Computed values

Calculations on Ga2 Y1 [No. 191] with PW91 yield a density of states within about 0.2 eV of the Fermi level of 0.418 states/eV per atom, a mean Fermi velocity of 6.296 10⁵ m/s, a shear modulus (Hill average) of 51.83 GPa, a Young's modulus (Hill average) of 126.1 GPa, an elastic constant C11 of 169.7 GPa and an elastic constant C12 of 55.42 GPa.
Calculations on V3B4 [Immm] (-1% biaxial strain in the (010) plane) with DFT (LDA) yield a density of states within about 0.2 eV of the Fermi level of 0.412 states/eV per atom.